Calculated properties

Compound & Space group & Case & Method & Result & experiment \\
\hline
triclinic K₂Os₂O₉ & P1̄, No. 2 & - & r2SCAN & volumetric mass density 4.92 g/cc; E_hull (compound itself excluded from the hull) -11 meV/atom; cohesive energy of the solid 4.64 eV atom⁻¹ & - \\
orthorhombic Ba₂Sc₂O₅ & Pbam, No. 55 & - & r2SCAN & volumetric mass density 5.24 g/cc; E_hull (compound itself excluded from the hull) 18 meV/atom; cohesive energy of the solid 6.35 eV atom⁻¹ & - \\
tetragonal SrAg₂O₄ & P4₂/mmc, No. 131 & - & r2SCAN & volumetric mass density 5.43 g/cc; E_hull (compound itself excluded from the hull) 135 meV/atom; cohesive energy of the solid 3.67 eV atom⁻¹ & - \\
cubic HfRu₈Si₇ & Pm3̄m, No. 221 & - & revTPSS & volumetric mass density 9.57 g/cc; total density of states (TDOS) at E_F 0.17 per eV per atom & - \\
mullite-type Bi₂Fe₄O₉ & - & - & r2SCAN+U & volumetric mass density 6.35 g/cc; E_hull (compound itself excluded from the hull) 0 meV/atom & density 6530 kg/m³ \\
tetragonal Mo₉Tc₁₁Zn₃Si₃₇ & P4mm, No. 99 & spin-unpolarized & r2SCAN & volumetric mass density 6.71 g/cc; cohesive energy of the solid 5.40 eV atom⁻¹; total density of states (TDOS) at E_F 0.222 per eV per atom & - \\
tetragonal Na₂(BH₄)Cl & P4/nbm, No. 125 & - & r2SCAN+rVV10 & volumetric mass density 1.69 g/cc; E_hull (compound itself excluded from the hull) 0 meV/atom; cohesive energy of the solid 3.23 eV atom⁻¹ & - \\
TaIr8 & I4/mmm & - & r2SCAN & volumetric mass density 21.84 g/cc; E_hull (compound itself excluded from the hull) 57 meV/atom; cohesive energy of the solid 7.49 eV atom⁻¹; total density of states (TDOS) at E_F 0.75 per eV per atom & - \\
orthorhombic Tl₃LuAlCl₁₅ & C222₁, No. 20 & - & r2SCAN & volumetric mass density 3.58 g/cc; E_hull (compound itself excluded from the hull) 25 meV/atom; cohesive energy of the solid 3.05 eV atom⁻¹ & - \\
tetragonal Ag₂MgGeS₄ & I4̄, No. 82 & - & r2SCAN+rVV10 & volumetric mass density 4.15 g/cc; E_hull (compound itself excluded from the hull) 18 meV/atom; cohesive energy of the solid 3.70 eV atom⁻¹ & - \\
Na2ZnNiO4 & P2/m & - & r2SCAN & volumetric mass density 4.84 g/cc; E_hull (compound itself excluded from the hull) 41 meV/atom; cohesive energy of the solid 3.88 eV atom⁻¹ & - \\
Na3Al14Ge2 & I4/mmm & - & r2SCAN+rVV10 & volumetric mass density 2.80 g/cc; E_hull (compound itself excluded from the hull) 47 meV/atom; cohesive energy of the solid 3.40 eV atom⁻¹; total density of states (TDOS) at E_F 0.36 per eV per atom & - \\
tetragonal PdAu₆Tl & I4/mmm, No. 139 & - & r2SCAN & volumetric mass density 17.25 g/cc; cohesive energy of the solid 3.37 eV atom⁻¹; total density of states (TDOS) at E_F 0.282 per eV per atom & - \\
monoclinic LiCaPr₅C₂Br₁₀ & Cm, No. 8 & - & r2SCAN & volumetric mass density 4.68 g/cc; E_hull (compound itself excluded from the hull) 79 meV/atom & - \\
cubic BiSb₃O₆ & P4₃32, No. 212 & - & r2SCAN+rVV10 & volumetric mass density 6.52 g/cc; E_hull (compound itself excluded from the hull) 23 meV/atom; cohesive energy of the solid 4.22 eV atom⁻¹ & - \\
tetragonal NiZrTe & P4/nmm, No. 129 & - & r2SCAN & volumetric mass density 7.01 g/cc; cohesive energy of the solid 4.72 eV atom⁻¹; total density of states (TDOS) at E_F 0.591 per eV per atom & - \\
LiZr3Ni2N & Fd-3m & - & PBEsol & volumetric mass density 6.83 g/cc; E_hull (compound itself excluded from the hull) 116 meV/atom; total density of states (TDOS) at E_F 0.53 per eV per atom & - \\
cubic Zr₆In₂N & Fm3̄m, No. 225 & - & r2SCAN & volumetric mass density 7.19 g/cc; E_hull (compound itself excluded from the hull) 79 meV/atom; cohesive energy of the solid 5.49 eV atom⁻¹; total density of states (TDOS) at E_F 0.92 per eV per atom & - \\
NiAuBi3 & P63mc & - & r2SCAN+rVV10 & volumetric mass density 12.01 g/cc; E_hull (compound itself excluded from the hull) 65 meV/atom; cohesive energy of the solid 3.21 eV atom⁻¹; total density of states (TDOS) at E_F 0.49 per eV per atom & - \\
triclinic MnAl₃₀GeO₄₈ & P1, No. 1 & - & PBE0 & volumetric mass density 4.22 g/cc; E_hull (compound itself excluded from the hull) 115 meV/atom & - \\
orthorhombic Ti₇Al₁₃ & Pmmm, No. 47 & - & r2SCAN & volumetric mass density 3.61 g/cc; E_hull (compound itself excluded from the hull) 13 meV/atom; cohesive energy of the solid 4.43 eV atom⁻¹; total density of states (TDOS) at E_F 0.37 per eV per atom & - \\
monoclinic Ba₂PaAs₃ & C2/m, No. 12 & - & r2SCAN+rVV10 & volumetric mass density 6.37 g/cc; E_hull (compound itself excluded from the hull) -84 meV/atom; cohesive energy of the solid 4.79 eV atom⁻¹ & - \\
orthorhombic Hf₃BN & Pnma, No. 62 & - & r2SCAN & volumetric mass density 12.95 g/cc; cohesive energy of the solid 7.21 eV atom⁻¹; total density of states (TDOS) at E_F 0.455 per eV per atom & - \\
trigonal SrCuZnGaSe₂S₂ & P3₁, No. 144 & - & r2SCAN & volumetric mass density 4.62 g/cc; E_hull (compound itself excluded from the hull) 54 meV/atom; cohesive energy of the solid 3.73 eV atom⁻¹ & - \\
orthorhombic GdSn₂₃O₄₇F & Amm2, No. 38 & - & r2SCAN & volumetric mass density 6.89 g/cc; E_hull (compound itself excluded from the hull) 30 meV/atom; cohesive energy of the solid 4.90 eV atom⁻¹ & - \\
orthorhombic CaTbAlTe₄ & Pnma, No. 62 & - & r2SCAN+rVV10 & volumetric mass density 5.02 g/cc; E_hull (compound itself excluded from the hull) 29 meV/atom & - \\
hexagonal ScTi₂GeN₂ & P6₃mc, No. 186 & - & r2SCAN & volumetric mass density 5.39 g/cc; E_hull (compound itself excluded from the hull) 67 meV/atom; cohesive energy of the solid 6.02 eV atom⁻¹; total density of states (TDOS) at E_F 0.43 per eV per atom & - \\
tetragonal Y₇Ir₆ & I4/mmm, No. 139 & - & r2SCAN & volumetric mass density 10.64 g/cc; E_hull (compound itself excluded from the hull) 40 meV/atom; cohesive energy of the solid 6.33 eV atom⁻¹; total density of states (TDOS) at E_F 0.40 per eV per atom & - \\
monoclinic Ta₂O₅ & C2/m, No. 12 & - & r2SCAN & volumetric mass density 8.26 g/cc; E_hull (compound itself excluded from the hull) 35 meV/atom; cohesive energy of the solid 7.36 eV atom⁻¹ & Ta2O5 (phase not stated): density 8.24 g/cm³, cohesive energy 7.16 eV per atom (atomization enthalpy at 298 K, from measured heats, thermochemical cycle) \\
WCoSi & Ama2 & - & r2SCAN & volumetric mass density 12.53 g/cc; E_hull (compound itself excluded from the hull) -67 meV/atom; cohesive energy of the solid 6.17 eV atom⁻¹; total density of states (TDOS) at E_F 0.22 per eV per atom & - \\
cubic ZrSeS & F4̄3m, No. 216 & - & r2SCAN+rVV10 & volumetric mass density 4.52 g/cc; E_hull (compound itself excluded from the hull) 14 meV/atom; cohesive energy of the solid 5.59 eV atom⁻¹ & - \\
WAl4 & Cm & - & r2SCAN & volumetric mass density 6.12 g/cc; E_hull (compound itself excluded from the hull) 34 meV/atom; cohesive energy of the solid 4.62 eV atom⁻¹; total density of states (TDOS) at E_F 0.33 per eV per atom & density 6.04 g/cm³ (X-ray) \\